monoclinic BaVS3 [No. 15] by r²SCAN -> calculated minimum direct band gap 0.48 eV
cubic LuTiF6 [No. 225] by r²SCAN -> calculated minimum direct band gap 0.85 eV
monoclinic KLiPdS2 [No. 12] by HSE06 -> calculated minimum direct band gap 2.29 eV
Mg2ZnN2 [R-3m] by HSE06 -> calculated minimum direct band gap 2.87 eV, mass density 3.42 g/cm3
hexagonal CaMgN2 [No. 194] by HSE06 -> calculated minimum direct band gap 1.37 eV, mass density 3.17 g/cm3
orthorhombic AlF3 [No. 65] by HSE06 -> calculated minimum direct band gap 10.31 eV, mass density 2.79 g/cm3, E_compound − E_competing phases 37 meV atom⁻¹ [observed: AlF3 (R-3c): band gap = 11.0 eV (approximate value), density = 3.07 g/cm³ (288 to 298 K)]
orthorhombic SrNiO2 [No. 63], NSP calculation by r2SCAN+U -> calculated minimum direct band gap 1.64 eV
rhombohedral KBaY(BO3)2 [No. 160] by HSE06 -> calculated minimum direct band gap 5.79 eV
orthorhombic CsBaNbO4 [No. 63] by PBE -> calculated minimum direct band gap 3.96 eV
CsPbBi [Imm2] by HSE06 -> calculated minimum direct band gap 0.89 eV
monoclinic GaVMoO7 [No. 6] by PBE -> calculated minimum direct band gap 2.37 eV
triclinic TlMgVO4 [No. 1] by HSE06 -> calculated minimum direct band gap 4.77 eV